Simulation summary

CuZn(110) on WO2(100) (tugarinovite structure) | r2SCAN+rVV10 | work of separation: 1.39 J/m2 | work of adhesion (capped at twice the metal surface energy): 1.39 J/m2 | contact angle: 98 deg | interfacial separation: 1.87 Å
Hf(10-10) covered by Mo5Si3(100) | r2SCAN+rVV10 | work of separation: 4.64 J/m2 | shortest nearest-neighbour distance across the interface: 2.59 Å | contact potential: 0.41 eV
Ti-terminated tetragonal perovskite-structured PbTiO3(100)/Ni(001) interface | r2SCAN+rVV10 (remark: this method failed a lab check: a work of adhesion's change between two substrates) | work of separation: 2.04 J/m2 | work of adhesion (capped at twice the metal surface energy): 2.04 J/m2 | contact angle: 107 deg
ZnAl2O4(110) covered by Pd(100) | r2SCAN+rVV10 (remark: this method failed a lab check: work of separation) | work of separation: 1.47 J/m2
AgAlTe2(101) covered by Nb2C(100) | r2SCAN+rVV10 (remark: this method failed a lab check: work of separation) | work of separation: 2.30 J/m2
RbO(011) covered by Pd(100) | r2SCAN+rVV10 (remark: this method failed a lab check: work of separation) | work of separation: 0.65 J/m2
Zr-terminated 211 MAX-structured Zr2SnC(0001)/Nb(110) interface | r2SCAN+rVV10 | work of separation: 3.84 J/m2 | work of adhesion (capped at twice the metal surface energy): 3.84 J/m2 | contact angle: 57 deg | interfacial separation: 2.64 Å
Cu(001) on C-ended W2C(110) (ζ-Fe2N structure) | r2SCAN+rVV10 | work of separation: 2.87 J/m2 | work of adhesion (capped at twice the metal surface energy): 2.87 J/m2 | contact angle: 65 deg | interfacial separation: 1.83 Å